We ran r2SCAN on interstitial Be at the threading mixed (a+c) dislocation in AlN (P63mc) (Burgers vector 1/3⟨11-23⟩, line along [0001], glide plane (1-100), lowest core structure found, one defect per 10.0 Å of line) (remark: this method missed its lab check in Si; the core shifts or is rebuilt, so it depends on the defects' spacing; may not be converged with the cell's size) and found that its segregation energy from the bulk (charge state +2) to the dislocation core (charge state 0), Fermi level at mid-gap, sign chosen so that positive means attraction is 4.59 eV, its defect–dislocation binding energy for q = +2, positive for attraction is 3.54 eV, its defect–dislocation binding energy for q = +1, positive for attraction is 4.23 eV and its defect–dislocation binding energy for q = 0, positive for attraction is 6.56 eV.
We ran HSE06 on r²SCAN geometries on Si-site Cr in the core of the 90° Si-core Shockley partial in SiC (F-43m) (Burgers vector 1/6⟨112⟩, line along ⟨110⟩, glide plane (111), core structure: glide set, with the double-period reconstruction, one defect per 12.3 Å of line) (remark: the same calculation in r2SCAN missed its lab check in Si) and found that its segregation energy from the bulk (charge state 0) to the dislocation core (charge state +1), Fermi level at mid-gap, sign chosen so that positive means attraction is 1.19 eV, its defect–dislocation binding energy for q = +1, positive for attraction is 2.18 eV and its defect–dislocation binding energy for q = 0, positive for attraction is 0.57 eV.